DFT results

Q: What does PBEsol give for La₈Se₁₁S (space group Pm, no. 6)?
A: The directionally averaged hole effective mass (harmonic mean) is 0.480 m₀, the Voigt–Reuss–Hill shear modulus is 32.68 GPa, the VRH Young's modulus is 84.41 GPa, the highest Γ-point phonon frequency of the simulation cell is 245.2 1/cm, the mixing enthalpy with respect to Pnma La₂S₃ and Pnma La₂Se₃ is 1.912 meV/atom and the νH is 0.291.